Q: What does r2SCAN meta-GGA give for an O atom (bonded to 3 Ga; 3.57 Å from the defect) at interstitial H (charge +1; as a hydroxyl; nearest metals Ga at 2.3 Å, Zn at 2.3 Å, Ga at 2.7 Å, Ga at 3.0 Å and Ga at 3.6 Å) in amorphous Ga-Zn oxide (Ga:Zn = 5:1) (remark: such values missed their lab check; a learned potential made the glass)?
A: The quadrupole coupling C_Q of ¹⁷O is 5.65 MHz and the field-gradient asymmetry η is 0.21.

Q: What does r2SCAN meta-GGA give for an O atom (bonded to 1 In and 2 Ga; 2.77 Å from the defect) at an O vacancy holding one H (charge +1; as H on metal; the missing O was bonded to 1 In and 2 Ga; nearest metals Ga at 1.7 Å, In at 2.2 Å, Ga at 2.4 Å, In at 3.2 Å and Ga at 3.6 Å) in non-crystalline In-Ga oxide of metal composition In:Ga = 1:2 (remark: such values missed their lab check; a learned potential made the glass)?
A: The quadrupole coupling C_Q of ¹⁷O is 5.38 MHz and the field-gradient asymmetry η is 0.18.

Q: What does LAK on r2SCAN geometries give for an O atom (bonded to 2 Ga; 3.91 Å from the defect) at an O vacancy holding two H (charge +2; as one H on metal and a hydroxyl; the missing O was bonded to 3 Ga; nearest metals Ga at 1.8 Å, Ga at 2.1 Å, Ga at 2.1 Å, Ga at 3.1 Å and Ga at 3.6 Å) in amorphous In-Ga oxide (In:Ga = 1:5) (remark: such values missed their lab check; a learned potential made the glass)?
A: The quadrupole coupling C_Q of ¹⁷O is 5.15 MHz.

Task: estimate the r2SCAN meta-GGA result for an O atom (bonded to 1 In and 3 Zn; 3.68 Å from the defect) at an O vacancy holding one H (charge +1; as H on metal; the missing O was bonded to 1 In and 2 Zn; nearest metals Zn at 1.8 Å, In at 2.1 Å, Zn at 2.4 Å, Zn at 3.4 Å and Zn at 3.5 Å) in non-crystalline In-Zn oxide of metal composition In:Zn = 1:1 (remark: such values missed their lab check; a learned potential made the glass; the structure isn't a minimum in HSE06).
Answer: quadrupole coupling C_Q of ¹⁷O 3.22 MHz and field-gradient asymmetry η 0.57

Task: estimate the HSE06 on r2SCAN geometries result for an O atom (bonded to 1 Ga and 2 Zn; 3.36 Å from the defect) at an O vacancy with one H 3.9 Å away (charge -1; as H on metal; the missing O was bonded to 4 Zn; the metals nearest to the vacant site are Zn at 1.6 Å, Zn at 1.8 Å, Zn at 1.9 Å, Zn at 2.1 Å and Zn at 2.9 Å) in non-crystalline Ga-Zn oxide of metal composition Ga:Zn = 1:2 (remark: such values missed their lab check; a learned potential made the glass; it may ionize in a larger cell; metals trap two of the electrons, and in HSE06 such forms are almost never as stable as charge +1).
Answer: quadrupole coupling C_Q of ¹⁷O 4.72 MHz

Task: estimate the LAK on r2SCAN geometries result for an O atom (bonded to 2 In and 1 Ga at 1.93 to 2.16 Å) in non-crystalline In-Ga oxide of metal composition In:Ga = 2:1 (defect-free, quenched sample 5) (remark: such values missed their lab check; a learned potential made the glass).
Answer: quadrupole coupling C_Q of ¹⁷O 4.05 MHz

Task: estimate the r2SCAN with semicore states result for an O atom (bonded to 4 Zn at 1.98 to 2.15 Å) in amorphous In-Zn oxide (In:Zn = 1:5) (defect-free, quenched sample 3) (remark: such values missed their lab check; a learned potential made the glass).
Answer: quadrupole coupling C_Q of ¹⁷O -2.28 MHz

Q: What does LAK on r2SCAN geometries give for an O atom (bonded to 2 In, 1 Ga and 1 Zn; 2.64 Å from the defect) at an O vacancy (charge 0; the missing O was bonded to 2 In and 2 Ga; nearest metals In at 1.9 Å, Ga at 2.1 Å, Ga at 2.2 Å, In at 2.4 Å and Zn at 2.9 Å) in a-In–Ga–Zn–O with cation ratio In:Ga:Zn = 2:1:2 (remark: such values missed their lab check; a learned potential made the glass; it may ionize in a larger cell; the sign means little, as η is near 1)?
A: The quadrupole coupling C_Q of ¹⁷O is -1.85 MHz.

Task: estimate the HSE06 on r2SCAN geometries result for an O atom (neighbours Ga at 1.93 Å (which has 4 O), Zn at 1.97 Å (4 O), Ga at 2.00 Å (4 O), In at 2.21 Å (5 O); 2.47 Å from the defect) at an O vacancy (charge +2; the missing O was bonded to 2 In, 1 Ga and 1 Zn; nearest metals Ga at 2.0 Å, In at 2.1 Å, Zn at 2.2 Å, In at 2.2 Å and In at 3.4 Å) in a-In–Ga–Zn–O with cation ratio In:Ga:Zn = 3:2:1 (remark: such values missed their lab check; a learned potential made the glass).
Answer: quadrupole coupling C_Q of ¹⁷O 1.92 MHz and field-gradient asymmetry η 0.69

Task: estimate the LAK on r2SCAN geometries result for an O atom (neighbours Ga at 1.87 Å (which has 4 O), Zn at 1.89 Å (4 O), In at 2.15 Å (6 O), In at 2.20 Å (6 O); 3.97 Å from the defect) at an O vacancy (charge 0; the missing O was bonded to 1 In and 2 Ga; nearest metals In at 1.3 Å, Ga at 1.8 Å, Ga at 2.4 Å, In at 3.3 Å and Zn at 3.5 Å) in a-In–Ga–Zn–O with cation ratio In:Ga:Zn = 2:3:1 (remark: such values missed their lab check; a learned potential made the glass; the sign means little, as η is near 1).
Answer: quadrupole coupling C_Q of ¹⁷O 1.04 MHz and field-gradient asymmetry η 0.87

Q: What does r2SCAN meta-GGA give for an O atom (neighbours In at 2.10 Å (which has 3 O), In at 2.10 Å (5 O), In at 2.24 Å (6 O); 2.3 Å from the defect) at an O vacancy (charge 0; the missing O was bonded to 4 In; nearest metals In at 1.4 Å, In at 2.0 Å, In at 2.4 Å, In at 2.8 Å and Zn at 3.7 Å) in amorphous In-Zn oxide (In:Zn = 2:1) (remark: such values missed their lab check; a learned potential made the glass)?
A: The quadrupole coupling C_Q of ¹⁷O is 5.24 MHz and the field-gradient asymmetry η is 0.33.

Task: estimate the LAK on r2SCAN geometries result for an O atom (bonded to 2 Ga and 2 Zn; 2.72 Å from the defect) at an O vacancy holding two H (charge 0; as two H on metals; the missing O was bonded to 2 Ga and 1 Zn; nearest metals Ga at 1.7 Å, Ga at 2.0 Å, Zn at 2.4 Å, Zn at 3.0 Å and Zn at 3.3 Å) in amorphous Ga-Zn oxide (Ga:Zn = 1:1) (remark: such values missed their lab check; a learned potential made the glass).
Answer: quadrupole coupling C_Q of ¹⁷O 4.09 MHz

Q: What does LAK on r2SCAN geometries give for an O atom (neighbours Ga at 1.86 Å (which has 4 O), Ga at 1.87 Å (4 O), Ga at 1.92 Å (4 O); 3.98 Å from the defect) at an O vacancy holding one H (charge +1; as H on metal; the missing O was bonded to 2 Ga and 1 Zn; nearest metals Ga at 1.7 Å, Zn at 2.0 Å, Ga at 2.5 Å, Zn at 2.9 Å and Ga at 3.1 Å) in amorphous Ga-Zn oxide (Ga:Zn = 2:1) (remark: such values missed their lab check; a learned potential made the glass; includes a lasting rearrangement of the glass)?
A: The quadrupole coupling C_Q of ¹⁷O is 5.25 MHz and the field-gradient asymmetry η is 0.36.

Q: What does r2SCAN meta-GGA give for an O atom (bonded to 4 Zn; 3.68 Å from the defect) at an O vacancy holding two H (charge +2; as one H on metal and a hydroxyl; the missing O was bonded to 4 In; nearest metals In at 2.2 Å, In at 2.2 Å, In at 2.5 Å, Zn at 3.0 Å and In at 3.1 Å) in a-In–Ga–Zn–O with cation ratio In:Ga:Zn = 2:1:3 (remark: such values missed their lab check; a learned potential made the glass; includes a lasting rearrangement of the glass)?
A: The quadrupole coupling C_Q of ¹⁷O is 2.78 MHz and the field-gradient asymmetry η is 0.69.

Task: estimate the r2SCAN with semicore states result for an O atom (bonded to 4 Zn at 1.95 to 2.12 Å) in amorphous In-Zn oxide (In:Zn = 1:2) (defect-free, quenched sample 7) (remark: such values missed their lab check; a learned potential made the glass).
Answer: quadrupole coupling C_Q of ¹⁷O 4.56 MHz

Task: estimate the r2SCAN with semicore states result for an O atom (bonded to 1 Ga and 3 Zn at 1.89 to 2.12 Å) in a-In–Ga–Zn–O with cation ratio In:Ga:Zn = 5:1:6 (defect-free, quenched sample 6) (remark: such values missed their lab check; a learned potential made the glass).
Answer: quadrupole coupling C_Q of ¹⁷O -2.20 MHz